Calculated properties

monoclinic Cu3AsSe3S [Cm]; r2SCAN, with independent particles; film's extinction coefficient k at 365 nm 1.62; film's refractive index n at 365 nm 2.42
monoclinic SnPbAg6Ge6Si2P12 [Cm]; r2SCAN with the gap of HSE06, with independent particles; film's extinction coefficient k at 365 nm 2.47; film's refractive index n at 365 nm 3.96
trigonal Bi2Mg2Ca [P-3m1]; r2SCAN with the gap of HSE06, with independent particles; film's extinction coefficient k at 365 nm 3.10; film's refractive index n at 365 nm 3.43
4H polytype of InSb; r2SCAN with the gap of HSE06, with independent particles; film's extinction coefficient k at 365 nm 2.33; film's refractive index n at 365 nm 3.69